Crystal; Functional; Remark; Result
cubic InSb(110)/tetragonal InGaSb2(100) [zincblende (110)], coincidence cell 3; r2SCAN+rVV10; -; "interfacial work of separation 0.69 J/m2; minimum distance across the interface 2.62 angstrom; interface dipole energy -0.13 eV"
Mg(0001) coating on calcium hexaboride-type LaB6(111); r2SCAN+rVV10; -; "interfacial work of separation 1.22 J/m2; work of adhesion (limited to the metal's work of cohesion) 1.22 J/m2; equilibrium contact angle 33 deg; interlayer distance at the interface 1.80 angstrom"
CoAl(110) coating on Sc-terminated aluminium diboride-type ScB2(11−21); r2SCAN+rVV10; -; "interfacial work of separation 2.36 J/m2; work of adhesion (limited to the metal's work of cohesion) 2.36 J/m2; equilibrium contact angle 97 deg; interlayer distance at the interface 1.85 angstrom"
tetragonal AgInS2(110)/tetragonal AgInSe2(110), coincidence cell 2; r2SCAN+rVV10; -; "interfacial work of separation 1.02 J/m2; minimum distance across the interface 2.50 angstrom; interface dipole energy 0.09 eV"
cubic GaP(110)/cubic MgAl2O4(110); r2SCAN+rVV10; -; "interfacial work of separation 1.18 J/m2; minimum interfacial distance 1.93 angstrom; interface dipole potential 1.17 eV"
monoclinic ZrS3(001)/rhombohedral NaErS2(10-14); r2SCAN+rVV10; -; "interfacial work of separation 0.33 J/m2; minimum interfacial distance 3.20 angstrom; interface dipole potential -0.16 eV"
CuAu(101) coating on ZrO2(111) (baddeleyite type); r2SCAN+rVV10; this method failed a lab check: a work of adhesion's change between two substrates; "interfacial work of separation 0.84 J/m2; work of adhesion (limited to the metal's work of cohesion) 0.84 J/m2; equilibrium contact angle 114 deg"
hexagonal ZnO(11-20)/TiO2(112) [I41/amd]; r2SCAN+rVV10; -; "interfacial work of separation 1.57 J/m2; minimum interfacial distance 1.90 angstrom; interface dipole potential -1.26 eV"
orthorhombic ZrSi(001)/hexagonal NbSe2(0001); r2SCAN+rVV10; -; "interfacial work of separation 1.52 J/m2; minimum interfacial distance 2.52 angstrom; work function of ZrSi minus that of NbSe2 -2.14 eV"
P63/mcm Y5Si3(10-10) on I4/mmm MoSi2(101); r2SCAN+rVV10; -; "interfacial work of separation 3.34 J/m2; minimum interfacial distance 2.68 angstrom; work function of Y5Si3 minus that of MoSi2 -2.12 eV"
Fm-3m PrH2(110) on P-62m CaP(10-10); r2SCAN+rVV10; this method failed a lab check: work of separation; interfacial work of separation 1.05 J/m2
orthorhombic RuSb2(010)/orthorhombic Ba2PdF6(100); r2SCAN+rVV10; -; "interfacial work of separation 0.36 J/m2; minimum interfacial distance 2.12 angstrom; interface dipole potential -0.24 eV"
P-1 Ca2V2O7(001) on P63/mmc MoSe2(0001); r2SCAN+rVV10; -; "interfacial work of separation 0.35 J/m2; minimum interfacial distance 2.92 angstrom; interface dipole potential 0.00 eV"
tetragonal HfO2(100)/tetragonal WO3(001); r2SCAN+rVV10; -; "interfacial work of separation 0.53 J/m2; minimum interfacial distance 2.25 angstrom; interface dipole potential -0.01 eV"
hexagonal Ti(10-10)/hexagonal MoC(10-10); r2SCAN+rVV10; -; "interfacial work of separation 6.09 J/m2; minimum interfacial distance 1.98 angstrom; work function of Ti minus that of MoC -1.38 eV"
P-3m1 Sb2Te(0001) on Pm-3m LaCd(110); r2SCAN+rVV10; -; "interfacial work of separation 1.43 J/m2; minimum interfacial distance 2.82 angstrom; work function of Sb2Te minus that of LaCd 1.60 eV"
F-43m GaP(110) on Pbcn BiVO4(010); r2SCAN+rVV10; -; "interfacial work of separation 0.47 J/m2; minimum interfacial distance 1.94 angstrom; interface dipole potential 0.29 eV"
brownmillerite Ba2In2O5(100)/cubic LiBr(100); r2SCAN+rVV10; -; "interfacial work of separation 0.51 J/m2; minimum interfacial distance 1.78 angstrom; interface dipole potential 0.31 eV"
Fm-3m InTe(111) on R-3 MgPSe3(0001); r2SCAN+rVV10; this method failed a lab check: work of separation; interfacial work of separation 0.21 J/m2
cubic Ti2C(100)/cubic GeTe(100); r2SCAN+rVV10; this method failed a lab check: work of separation; interfacial work of separation 2.02 J/m2
rhombohedral BaTiO3(11-20)/hexagonal In2Se3(10-10); r2SCAN+rVV10; -; "interfacial work of separation 0.67 J/m2; minimum interfacial distance 2.10 angstrom; interface dipole potential -1.33 eV"
β′-NbRu(101)/C-type Gd2O3(110); r2SCAN+rVV10; this method failed a lab check: work of separation; interfacial work of separation 1.89 J/m2
fcc Ni(111)/cubic Cs2PbCl6(111); r2SCAN+rVV10; this method failed a lab check: work of separation; interfacial work of separation 1.66 J/m2
Pb(111) coating on thortveitite-type Y2Si2O7(110); r2SCAN+rVV10; this method failed a lab check: a work of adhesion's change between two substrates; "interfacial work of separation 0.45 J/m2; work of adhesion (limited to the metal's work of cohesion) 0.45 J/m2; equilibrium contact angle 92 deg"